Simulation summary

formula & space group & case & theory & result & measured \\
\hline
spinel ZnGa$_2$O$_4$ & Fd-3m & Zn-site Ca, on 1 of 8 sublattice sites & hybrid DFT (HSE06) & calculated widest gap near the Fermi level 4.390 eV; calculated gap between filled and empty levels 4.390 eV & - \\
Mg2BiAsO6 & Cmcm & S substituting for O (4-fold site), 1 in 24 & HISS & calculated widest gap near the Fermi level 4.736 eV; calculated gap between filled and empty levels 4.736 eV & - \\
Rb$_3$NaRu$_2$O$_8$ & P-3m1 & - & DFT (r2SCAN) & calculated widest gap near the Fermi level 1.566 eV; calculated gap between filled and empty levels 1.127 eV & - \\
Mg2HgZn3Te6 & P3m1 & neutral Te vacancy (site 3 of 6), 36-atom cell & HISS & calculated widest gap near the Fermi level 2.415 eV; calculated gap between filled and empty levels 2.415 eV & - \\
TiVO$_4$ & Pmc2$_1$ & neutral vanadium vacancy, 24 atoms per supercell & hybrid DFT (HSE06) & calculated widest gap near the Fermi level 3.251 eV; calculated gap between filled and empty levels 3.251 eV; net spin moment of the cell 1 μB; largest spin moment on one atom 0.797 μB & - \\
wurtzite MgSe & P63mc & Ca substituting for Mg, 1 in 18 & GAM & calculated widest gap near the Fermi level 2.548 eV; calculated gap between filled and empty levels 2.548 eV & undoped MgSe (zincblende, F-43m): band gap = 4.0 eV \\
Cs$_2$PtP$_2$ & Cmcm & neutral He interstitial, 30 atoms per supercell & hybrid DFT (HSE06) & calculated widest gap near the Fermi level 1.625 eV; calculated gap between filled and empty levels 1.625 eV & - \\
Pb$_2$CdSeTe$_2$ & P3m1 & - & hybrid DFT (HSE06) & calculated widest gap near the Fermi level 0.729 eV; calculated gap between filled and empty levels 0.729 eV & - \\